orthorhombic ZrSi$_2$ (space group Cmcm, No. 63), freestanding 0.84-nm-thick (110)-oriented thin film, 14 atomic planes thick, silicon outermost on each side, initially 0.37 Å from the silicon plane beneath, conduction along [1$\bar{1}$0] at 300 K by r2SCAN (remark: not checked against measurements) → ballistic conductance normalised to width 2.64 G₀/nm, conductance per unit cross-section in the ballistic limit 0.245 ×10¹⁵ S/m², ballistic conductance per unit area relative to bulk 1.09, fraction of bulk conductivity at the same constant scattering time 0.592
tetragonal Al$_3$Hf (space group I4/mmm, No. 139), freestanding 1.88-nm-thick (112)-oriented thin film, D0₂₂ structure, 8 atomic layers, 300 K, current along [11$\bar{1}$] by PBEsol + non-self-consistent spin-orbit coupling on rescaled r2SCAN geometries (remark: not checked against measurements) → ballistic conductance normalised to width 7.90 G₀/nm, conductance per unit cross-section in the ballistic limit 0.326 ×10¹⁵ S/m², ballistic conductance per unit area relative to bulk 0.680, fraction of bulk conductivity at the same constant scattering time 0.431
Al3Zr (space group I4/mmm), free-standing 0.71 nm thick (110) film, D023 structure, 5 atomic layers, both faces Al-terminated, 300 K, current along [1-1-1] by PBEsol on rescaled r2SCAN geometries (remark: not checked against measurements) → ballistic conductance per unit width for a Fermi level shift of -0.2 eV 4.99 G₀/nm, ballistic conductance per unit width for a Fermi level shift of -0.1 eV 5.05 G₀/nm, ballistic conductance per unit width for a Fermi level shift of +0.1 eV 4.01 G₀/nm, ballistic conductance per unit width for a Fermi level shift of +0.2 eV 3.39 G₀/nm
cubic OsAl (space group Pm$\bar{3}$m, No. 221), freestanding 0.78-nm-thick (111)-oriented thin film, conduction along [1$\bar{2}$1] at 300 K, 9 layers of atoms, each face ending in aluminum by PBEsol + non-self-consistent spin-orbit coupling on rescaled r2SCAN geometries (remark: not checked against measurements) → ballistic conductance normalised to width 7.47 G₀/nm, conductance per unit cross-section in the ballistic limit 0.744 ×10¹⁵ S/m², ballistic conductance per unit area relative to bulk 0.596, fraction of bulk conductivity at the same constant scattering time 0.293
AuAl2 (space group Fm-3m), free-standing 1.1 nm thick (100) film, 7 atomic layers, both faces Al-terminated, 300 K, current along [001] by r2SCAN (remark: not checked against measurements) → ballistic conductance normalised to width 10.8 G₀/nm, conductance per unit cross-section in the ballistic limit 0.761 ×10¹⁵ S/m², ballistic conductance per unit area relative to bulk 1.04, fraction of bulk conductivity at the same constant scattering time 0.854
Re (space group P63/mmc), free-standing 2.95 nm thick (10-11) film, 28 atomic layers, both faces Re-terminated and cut 0.35 Å above the next layer, 300 K, current along [11-2-3] by PBEsol on rescaled r2SCAN geometries (remark: not checked against measurements) → ballistic conductance normalised to width 26.3 G₀/nm, conductance per unit cross-section in the ballistic limit 0.695 ×10¹⁵ S/m², ballistic conductance per unit area relative to bulk 0.487, fraction of bulk conductivity at the same constant scattering time 0.270
orthorhombic PdSi (space group Pnma, No. 62), freestanding 0.17-nm-thick (010)-oriented thin film, 1 monolayer, 300 K, transport along [001] by PBEsol on rescaled r2SCAN geometries (remark: not checked against measurements; as cut, the layer is separate chains rather than a bonded sheet; partly reconstructed from the ideal cut) → ballistic conductance per unit width for a Fermi level shift of -0.2 eV 2.74 G₀/nm, ballistic conductance per unit width for a Fermi level shift of -0.1 eV 2.59 G₀/nm, ballistic conductance per unit width for a Fermi level shift of +0.1 eV 1.41 G₀/nm, ballistic conductance per unit width for a Fermi level shift of +0.2 eV 0.896 G₀/nm
tetragonal TaAs (space group I4$_1$md, No. 109), freestanding 0.59-nm-thick (001)-oriented thin film, 4 atomic planes, different top and bottom terminations (top: Ta), ordered array of 8.4 H adatoms per nm² on the upper surface, at 300 K, current flow in the better-conducting in-plane ⟨100⟩ direction by PBEsol on rescaled r2SCAN geometries (remark: not checked against measurements; functionals differ widely on its moments) → ballistic conductance per unit width for a Fermi level shift of -0.2 eV 4.51 G₀/nm, ballistic conductance per unit width for a Fermi level shift of -0.1 eV 5.03 G₀/nm, ballistic conductance per unit width for a Fermi level shift of +0.1 eV 3.88 G₀/nm, ballistic conductance per unit width for a Fermi level shift of +0.2 eV 3.01 G₀/nm
hexagonal Co (space group P6$_3$/mmc, No. 194), freestanding 1.7-nm-thick (10$\bar{1}$0)-oriented thin film, conduction along [1$\bar{2}$10] at 300 K, 16 layers of atoms, each face ending in Co and cut 0.71 Å above the layer beneath by r2SCAN on rescaled PBEsol geometries (remark: not checked against measurements) → ballistic conductance normalised to width 24.9 G₀/nm, conductance per unit cross-section in the ballistic limit 1.12 ×10¹⁵ S/m², ballistic conductance per unit area relative to bulk 1.06, fraction of bulk conductivity at the same constant scattering time 1.04, G↑/(G↑ + G↓) in the ballistic limit (↑ = majority spin) 51 %
hexagonal Al$_3$Ir (space group P6$_3$/mmc, No. 194), freestanding 0.21-nm-thick (11$\bar{2}$0)-oriented thin film, 1 monolayer, 300 K, transport along [1$\bar{1}$00] by PBEsol on rescaled r2SCAN geometries (remark: not checked against measurements; partly reconstructed from the ideal cut) → ballistic conductance normalised to width 2.69 G₀/nm, conductance per unit cross-section in the ballistic limit 0.978 ×10¹⁵ S/m², ballistic conductance per unit area relative to bulk 3.70, fraction of bulk conductivity at the same constant scattering time 3.17
cubic TaN (space group Fm$\bar{3}$m, No. 225), freestanding 0.66-nm-thick (100)-oriented thin film, 3-layer slab at 300 K, current in the [001] direction by RPBE on rescaled r2SCAN geometries (remark: not checked against measurements) → ballistic conductance per unit width for a Fermi level shift of -0.2 eV 11.3 G₀/nm, ballistic conductance per unit width for a Fermi level shift of -0.1 eV 13.1 G₀/nm, ballistic conductance per unit width for a Fermi level shift of +0.1 eV 13.9 G₀/nm, ballistic conductance per unit width for a Fermi level shift of +0.2 eV 13.0 G₀/nm
trigonal Pd$_2$Al$_3$ (space group P$\bar{3}$m1, No. 164), freestanding 0.42-nm-thick (11$\bar{2}$0)-oriented thin film, 2-layer slab at 300 K, current in the [1$\bar{1}$00] direction by PBEsol on rescaled r2SCAN geometries (remark: not checked against measurements) → ballistic conductance normalised to width 5.65 G₀/nm, conductance per unit cross-section in the ballistic limit 1.04 ×10¹⁵ S/m², ballistic conductance per unit area relative to bulk 1.83, fraction of bulk conductivity at the same constant scattering time 1.16